According to r2SCAN+rVV10 with HSE06 band edges, interstitial H in Cu2In2Te3S in C2 has a (+1/−1) CTL above the VBM of 0.63 eV and a (+1/−1) CTL below the CBM of 0.36 eV.

According to r2SCAN, a neutral Si vacancy in ThSi2-type YSi2 in I41/amd (Si-rich) has a formation energy without structural relaxation of -0.28 eV.

At the r2SCAN+U level, the (010) face of MoLa3O7 in No. 19 (terminated by 2 O (out of 3 O), with half a plane of La2Mo2, O (out of 3 O), O, La4O6, O, 3 O and La2Mo2 beneath, from the bulk band edges) shows an IP of 4.32 eV.

At the HSE06 level, the Sr-vacancy pair (SrLa–VO) in hexagonal La2O3 shows a (+1/0) CTL above the VBM of 3.86 eV, a (+1/0) CTL below the CBM of 1.45 eV, a (0/−1) CTL above the VBM of 4.35 eV, a (0/−1) CTL below the CBM of 0.96 eV, a (−1/−3) CTL above the VBM of 5.17 eV and a (−1/−3) CTL below the CBM of 0.14 eV.

At the HSE06 level, the (001) surface of RhSnS in P21/c (ending in Sn over RhS, from the bulk band edges) shows an IP of 4.81 eV.

According to r2SCAN, the Cl-Nb pair (ClS–NbMo) in 2H-MoS2 in No. 194 has an energy of the lowest-lying structure found with net charge 0 and pair distance 3.98 Å, referenced to the closest pair of 0.27 eV, an energy of the lowest-lying structure found with net charge 0 and pair distance 4.61 Å, referenced to the closest pair of 0.49 eV and an energy of the lowest-lying structure found with net charge 0 and pair distance 5.08 Å, referenced to the closest pair of 0.28 eV.

At the r2SCAN level, the neutral Y vacancy (VY) in MoY2O6 in No. 142 (Y-rich) shows a formation energy without structural relaxation of 15.42 eV and a ΔM_net of 1 μ_B.

At the r2SCAN+rVV10 level, a random alloy of Hg0.629Zn0.371Se in F-43m shows a ΔEf of -0.44 eV per atom.

At the r2SCAN with HSE06 band edges level, interstitial N in MgGeN2 in Cm (in equilibrium with the phases into which the crystal would decompose) shows a formation energy for EF in the middle of the band gap of 3.88 eV.

According to r2SCAN, the (105) face of Sn2Ba3 in No. 96 (BaSn-terminated, with Ba2Sn beneath, from the bulk band edges) has an electron affinity of 2.34 eV.

According to HSE06, the Sc vacancy (VSc) in Sc2TeSe2 in No. 71 has a (+1/−3) CTL above the VBM of 0.39 eV and a (+1/−3) CTL below the CBM of 0.95 eV.

According to r2SCAN+rVV10, Au3F8 in No. 14 has a calculated Eg (monolayer) of 1.23 eV, a calculated minimum spin-conserving direct band gap of the monolayer of 1.95 eV and a calculated monolayer bandgap with SOC of 1.16 eV.

At the r2SCAN with HSE06 band edges level, a vanadium-on-Pt substitution in PtS in No. 84 (growth environment most conducive to this defect, lattice site 2c (0, 0.5, 0)) (remark: further charges may be stable) shows a formation energy E_f of the defect with charge +3 for a Fermi level at the top of the valence band of 0.84 eV and a formation energy E_f of the defect with charge +1 for a Fermi level at the top of the valence band of 0.33 eV.

At the r2SCAN level, the (110) surface of BaMgF4 in Cmc21 (ending in F over Ba) shows an energy of occupied surface states above the valence band maximum of 0.53 eV and a mean in-plane tensile surface stress of 0.4 N/m.

At the HSE06 level, the (110) face of In2Ag2Te3S in No. 5 (Ag-terminated, with Te beneath, from the bulk band edges) shows an electron affinity of 4.35 eV.

According to HSE06, the vacancy-Li pair (V(Ge)–Li(i)) in alpha-Ge (remark: the atom fills the vacancy) has a binding energy ((V(Ge)-Li(i))^0 from V(Ge)^-1 + Li(i)^+1, energy released on pairing) of 0.72 eV, a binding energy ((V(Ge)-Li(i))^-1 from V(Ge)^-2 + Li(i)^+1, energy released on pairing) of 0.98 eV, a binding energy ((V(Ge)-Li(i))^-2 from V(Ge)^-3 + Li(i)^+1, energy released on pairing) of 1.26 eV and a binding energy ((V(Ge)-Li(i))^-3 from V(Ge)^-4 + Li(i)^+1, energy released on pairing) of 1.51 eV.

According to r2SCAN+U, the (01-12) face of Mn2Sr3O8 in No. 166 (O-terminated, with Sr, O and Mn beneath) has a surface relaxation Δz of the outer O atoms (relative to the slab center, outward positive) of 0.19 Å.

According to r2SCAN, Mg and Ta on each other's sites in Mg3Ta2O8 in Cmce (charge: 0) has a total energy change on exchanging the positions of two nearby atoms of 3.54 eV.

At the PBE0 level, the F-N pair (FO–NO) in sinoite (Si2N2O) shows a binding energy ((F(O)-N(O))^+1 from F(O)^+1 + N(O)^0, energy released on pairing) of 0.02 eV and a binding energy ((F(O)-N(O))^0 from F(O)^+1 + N(O)^-1, energy released on pairing) of 0.69 eV.

At the r2SCAN with HSE06 band edges level, a N-on-O substitution (NO) in ceria (CeO2) shows a (+3/+2) CTL above the VBM of 1.26 eV and a (+3/+2) CTL below the CBM of 2.25 eV.

According to r2SCAN, the (10-10) face of FeMnLa3S7 in No. 173 (S-terminated, with S and La beneath) has a local magnetic moment of the topmost Fe atoms of 3.58 μ_B and a local magnetic moment of the topmost Mn atoms of 4.19 μ_B.

At the r2SCAN level, the (0001) face of CrMn3S6 in No. 148 (terminated by 3 S, with Mn beneath and, on the other side, Cr-terminated, with 3 S beneath) shows a mean surface excess energy per unit area of 0.65 J/m² and a mean tensile surface stress τ (in-plane average) of 0.4 N/m.

According to r2SCAN, the (010) surface of Ag2ZnSiS4 in Pc (ending in S over AgZnS) has a mean in-plane tensile surface stress of 0.4 N/m.

At the HSE06 level, the S-Si pair (S(Si)–Si(i)) in diamond cubic Si (remark: S_Si–Si_i(0) has rearranged away from the named sites) shows a binding energy ((S(Si)-Si(i))^0 from S(Si)^0 + Si(i)^0, energy released on pairing) of 4.21 eV.